{"compound": "hexacoordinate site on the (01-12) face of GaF3", "system": "reaction Ga(OCH3)* + F* + Si(CH3)3(OCH3)(g) → Ga(OCH3)2* + SiF(CH3)3(g) at a top Ga atom (originally bonded to 6 F), 2.01 nm² slab cell", "method": "rev-vdW-DF2//r2SCAN+rVV10", "remark": "not checked against measurements; a state may be metastable", "ΔE_uptake of the ligand [eV]": -0.56}
{"compound": "MnCl2(10-14) surface", "system": "reaction MnH* + Cl* + H2(g) → MnH2* + HCl(g) at a top Mn atom (originally bonded to 5 Cl), 1.58 nm² slab cell", "method": "rev-vdW-DF2//r2SCAN+rVV10", "remark": "not checked against measurements; a state may be metastable", "ΔE_uptake of the ligand [eV]": 1.89}
{"compound": "ZnF2(110) plus one ZnF2 unit", "system": "reaction Zn(PMe3)* + PMe3(g) → Zn(PMe3)2* at the added Zn atom (originally bonded to 5 F), 1.65 nm² slab cell", "method": "r2SCAN+rVV10", "remark": "not checked against measurements; a state may be metastable", "ΔE_uptake of the ligand [eV]": -1.12}
{"compound": "β-ZrF4(100) slab with one ZrF4 unit added", "system": "reaction Zr(OH)* + F* + H2O(g) → Zr(OH)2* + HF(g) at the added Zr atom (originally bonded to 6 F), 1.54 nm² slab cell", "method": "r2SCAN+rVV10", "remark": "not checked against measurements", "ΔE_uptake of the ligand [eV]": 0.20}
{"compound": "β-ZrF4(100) slab with one ZrF4 unit added", "system": "reaction Zr(OCH3)* + F* + Si(CH3)3(OCH3)(g) → Zr(OCH3)2* + SiF(CH3)3(g) at the added Zr atom (originally bonded to 6 F), 1.54 nm² slab cell", "method": "HSE06-D3(BJ)//r2SCAN+rVV10", "remark": "not checked against measurements; a state may be metastable", "ΔE_uptake of the ligand [eV]": -0.43}
{"compound": "fluorinated monoclinic HfO2(-111), with 18.3 F per nm²", "system": "reaction Hf(acnac)* + F* + Hacnac(g) → Hf(acnac)2* + HF(g) (acnac = 4-iminopent-2-en-2-olate) at a top Hf atom (originally bonded to 6 F; already out on the surface, 6.3 Å from its lattice site), in a rebuilt form of the surface, 1.31 nm² cell", "method": "RPBE//r2SCAN+rVV10", "remark": "not checked against measurements; the surface has many rebuilt forms, and lower ones may exist; the surface is metastable, as it has a lower form", "ΔE_uptake of the ligand [eV]": 0.02}
{"compound": "SnF4(001) surface", "system": "reaction SnH* + F* + SiH4(g) → SnH2* + SiH3F(g) at a top Sn atom (originally bonded to 6 F), 1.65 nm² slab cell", "method": "RPBE//r2SCAN+rVV10", "remark": "not checked against measurements; a state may be metastable", "ΔE_uptake of the ligand [eV]": -0.85}
{"compound": "6-fold site of α-AlF3(01-12)", "system": "reaction Al(CH3COO)* + F* + CH3COOH(g) → Al(CH3COO)2* + HF(g) at a top Al atom (originally bonded to 6 F), 1.92 nm² slab cell", "method": "HSE06-D3(BJ)//r2SCAN+rVV10", "remark": "not checked against measurements; a state may be metastable", "ΔE_uptake of the ligand [eV]": -0.34}
{"compound": "LiF(100)", "system": "reaction Li* + F* + CH3SH(g) → Li(SCH3)* + HF(g) at a top Li atom (originally bonded to 5 F), 1.18 nm² cell", "method": "r2SCAN+rVV10", "remark": "not checked against measurements", "ΔE_uptake of the ligand [eV]": 1.55}